Computed values

At the TPSS level, Lu4NO3 in Pm-3m (remark: doubtful: the cell may not be fully relaxed) shows a density of electronic states g(E) within roughly 0.2 eV on either side of the Fermi level of 0.257 states/eV per atom. At the AM05 level, In1 P3 Sb4 in Cm, no. 8 (constrained to the InB$_3$Sb$_4$ lattice) shows a density of electronic states g(E) within roughly 0.2 eV on either side of the Fermi level of 0.448 states/eV per atom. According to LDA (VWN), Mo1 Nb6 Rh1 in Cmmm, no. 65 has a density of electronic states g(E) within roughly 0.2 eV on either side of the Fermi level of 0.629 states/eV per atom. According to GGA-PBEsol, Al5 Pd1 Ti1 in P4/mmm, no. 123 has a density of electronic states g(E) within roughly 0.2 eV on either side of the Fermi level of 0.498 states/eV per atom, a Voigt–Reuss–Hill shear modulus of 56.41 GPa, an E$_{VRH}$ of 145.5 GPa, a second-order elastic constant C$_{11}$ of 204.6 GPa, a second-order elastic constant C$_{12}$ of 47.09 GPa and a second-order elastic constant C$_{13}$ of 87.19 GPa. According to HSE12s, Au1 Cu2 In2 Pd1 Zr2 in P$\bar{4}$m2, no. 115 has a density of electronic states g(E) within roughly 0.2 eV on either side of the Fermi level of 0.188 states/eV per atom. According to TM, Cu4 In1 Sc1 in F$\bar{4}$3m, no. 216 has a density of electronic states g(E) within roughly 0.2 eV on either side of the Fermi level of 0.109 states/eV per atom. According to HSE06, C4 Hf1 Si2 V1 in P3m1, no. 156 has a density of electronic states g(E) within roughly 0.2 eV on either side of the Fermi level of 0.159 states/eV per atom. At the optB88-vdW level, Ta4W in R-3m (on the lattice of V4W) shows a density of electronic states g(E) within roughly 0.2 eV on either side of the Fermi level of 0.810 states/eV per atom.